First-principles data

With PBEsol, we obtain for AlGa₂P₂Sb (No. 8) an aggregate shear-wave velocity VS of 3.142 km/s and an elastic-constant Debye temperature TD of 366.9 K.
Calculations on a substitutional antimony impurity at the selenium site (site 1 of 2) in Cd₂HgSeTe₂ (No. 156) (1 of 6 replaced) with HSE06 yield a calculated largest energy gap near the Fermi level of 0.687 eV and a calculated HOMO-LUMO energy gap ΔEHL of 0.000 eV.
Calculations on Al substituting for Ge in Mg4Ir2GeSi (P-6m2) (1 in 4) with optPBE-vdW yield a DOS near EF (about ±0.4 eV) of 0.343 states/eV per atom.
With r²SCAN, we obtain for a neutral oxygen monovacancy in β-CoHO₂ (64-site supercell) (remark: doubtful: a label or description may not fit the structure that was computed) a mean outward NN displacement Δr around the defect of 0.191 Å.
Calculations on a substitutional lead impurity at the aluminum site (4-fold site) in Al₄O₈Ti (No. 12) (1 of 12 replaced) with PBEsol yield a total magnetic moment per cell of 1 μ_B and a maximum atom-resolved spin moment of 0.144 μ_B.
With SevenNet-l3i5 (machine-learned potential), we obtain for Be₂MgS₅Zn₂ (No. 160) (remark: without LO-TO splitting) a highest-frequency Γ mode without LO–TO splitting of 620 cm-1.
With PBEsol, we obtain for a (100) slab of PtSi (around 8 angstroms thick, outermost silicon swapped out for germanium) an average nearest-neighbor distance of 2.431 Å, a thickness d from the bottommost to the topmost atom of 7.699 Å and a substituent–host nearest-neighbor distance in the film of 2.495 Å.
With r²SCAN+SOC, we obtain for Ta2Pt2SiGe (Pm) a V/N of 15.8 Å3/atom.
With PBEsol, we obtain for the ordered Sn₀.₅Ge₀.₂₅Si₀.₂₅ (010) surface (No. 11) (hydrogen-terminated film, 4.3 Å thick) a valence band maximum below the vacuum level of 4.94 eV.
With PBEsol, we obtain for a neutral Al vacancy (site 1 of 3) in Y2Au3Al4Sn (P-4m2) (40-atom cell) a DOS near EF (about ±0.4 eV) of 0.384 states/eV per atom.
With r²SCAN, we obtain for Hf2Zr10AlGaSb4 (Imm2) a mean separation ⟨d⟩ between aluminum and its 6 closest neighbors of 2.722 Å.
With SevenNet-l3i5+D3(BJ) (machine-learned potential), we obtain for CdGeO₃ (No. 167) a polycrystalline shear modulus in the Voigt-Reuss-Hill approximation of 64.50 GPa, a VRH Young's modulus of 174.0 GPa, an ω_max(Γ) of the simulation cell of 724.9 cm-1, a polycrystalline Poisson's ratio ν (Hill average) of 0.349, a longitudinal wave velocity of the polycrystalline aggregate of 6.179 km/s and an aggregate shear-wave velocity VS of 2.974 km/s. As measured, CdGeO3 (garnet) has a longitudinal speed of sound of 5.77 km/s (polycrystal, sample density 6.50 g/cm3). As measured, CdGeO3 (phase not stated) has a transverse speed of sound of 2.44 km/s (polycrystal, complex structure, not garnet, bulk density 5.71 g/cm3).
Calculations on Al₂NiO₄ (No. 141) with SCAN+rVV10 (remark: doubtful: the cells may be in different spin or electronic states, so their differences needn't come from the stated change) yield a DOS near EF (about ±0.4 eV) of 0.430 states/eV per atom.
With PBEsol, we obtain for Ba₃GeO (No. 62) a V/N of 29.8 Å3/atom.
Calculations on the (010) surface of CrCoP (Pnma) (3.5 Å film) with HSE12 yield a DOS near EF (about ±0.2 eV) of 0.166 states/eV per atom, a spin polarization around the Fermi energy of 85.98 % and a maximum atom-resolved spin moment of 3.416 μ_B.
Calculations on CdCo₃O₄ (No. 221) with PBEsol (remark: not the ground state) yield a DOS near EF (about ±0.4 eV) of 1.218 states/eV per atom, a spin polarization around the Fermi energy of -80.91 %, a polycrystalline shear modulus in the Voigt-Reuss-Hill approximation of 18.27 GPa, a VRH Young's modulus of 53.04 GPa, an ω_max(Γ) of the simulation cell of 563.7 cm-1 and a maximum atom-resolved spin moment of 2.579 μ_B.
With HSE06, we obtain for Ca2LaYIr2Zn2 (C2) a DOS near EF (about ±0.4 eV) of 0.514 states/eV per atom and a formation energy referenced to the Amm2 phases of CaLaIrZn and CaYIrZn of 0.233 meV per atom.
Calculations on a substitutional bismuth impurity at the niobium site in CNNbTa (No. 166) (1 of 8 replaced) with PBEsol yield a DOS near EF (about ±0.4 eV) of 0.312 states/eV per atom.
With HISS, we obtain for a substitutional arsenic impurity at the silicon site in Lu₅Si₃ (No. 193) (dopant: As, 16.7%) a DOS near EF (about ±0.4 eV) of 0.387 states/eV per atom.
Calculations on the (110) surface of Ir2Co2NiAl5 (P2/m) (5.3 Å film) with r²SCAN yield a DOS near EF (about ±0.2 eV) of 0.585 states/eV per atom.
With r²SCAN, we obtain for the Al₃CuLa₃Pd₂ (101̄0) surface (No. 189) (slab thickness = 12.5 Å) an average nearest-neighbor distance of 2.780 Å, a slab thickness between the outermost nuclei of 11.42 Å and a shortest interatomic distance d_min of 2.617 Å.
Calculations on a neutral native iron interstitial in Fe₂Ge₇Y₃ (No. 10) (24-site supercell) with r²SCAN yield a largest atomic shift in the host crystal of 0.343 Å.
With HSE06, we obtain for the CN₂Zn (110) surface (No. 122) (slab thickness = 15.5 Å) a conduction band minimum below the vacuum level of 2.47 eV.
With r²SCAN, we obtain for the AsCTi₂ (112̄0) surface (No. 166) (slab thickness = 6.3 Å) a DOS near EF (about ±0.2 eV) of 0.487 states/eV per atom.
With PBEsol, we obtain for the (001) surface of HfCrAl4 (Pmma) (6.6 Å film) a DOS near EF (about ±0.2 eV) of 0.567 states/eV per atom and a maximum atom-resolved spin moment of 2.368 μ_B.
With rev-vdW-DF2, we obtain for a substitutional iodine impurity at the selenium site (site 3 of 3) in Mo₃NbS₂Se₆ (No. 187) (1 of 18 replaced) (remark: doubtful: it includes the strain energy of another functional's geometry) a substitution energy of 1.46 eV.
Calculations on the (100) surface of Ir8Rh (I4/mmm) (16.2 Å film) with HISS yield a DOS near EF (about ±0.2 eV) of 0.747 states/eV per atom.
Calculations on the AuBaScTe₃ (001) surface (No. 11) (slab thickness = 9.6 Å) with HSEsol yield a calculated electronic band gap of 1.38 eV.
Calculations on a neutral hafnium monovacancy (site 2 of 2) in Hf₄MgZr₅ (No. 123) (40-site supercell) with PBEsol yield a DOS near EF (about ±0.4 eV) of 1.222 states/eV per atom.
Calculations on the RuTa₄W (110) surface (No. 123) (slab thickness = 9.0 Å) with HSE06 yield a vacuum work function of 4.72 eV.
Calculations on a substitutional zinc impurity at the nickel site in AuNi₂Sn₄ (No. 166) (1 of 8 replaced) with r²SCAN yield a unit cell dimension a of 4.275 Å, a lattice parameter c of 26.69 Å, an average bond length at the dopant site (8 nearest neighbors) of 2.764 Å and a relative change in volume per atom of 2.163 %.
Calculations on the BMo₄Si (101) surface (No. 124) (slab thickness = 3.7 Å) with HSE06 (remark: doubtful: it includes the strain energy of another functional's geometry) yield a γ_surf of 2.64 J m-2.